DFT results

Formula & Space group & System & Functional & Mean density of states in a window of roughly ±0.4 eV centred on E$_F$ [states/eV per atom] \\
\hline
CdYCu & P$\bar{6}$2m & - & HSEsol & 0.564 \\
Pd$_2$Au$_5$Ag & Pbam & - & r2SCAN+SOC & 0.331 \\
La$_2$RuPt$_3$P$_4$ & P$\bar{4}$m2 & neutral P$_{i}$ defect, cell size N$_{atoms}$ = 30 & r2SCAN+SOC & 0.347 \\
Mo$_4$Al$_3$ & I4/mmm & neutral v$_{Mo}$ defect (next to 6 Al and 8 Mo), cell size N$_{atoms}$ = 35 & LDA & 0.600 \\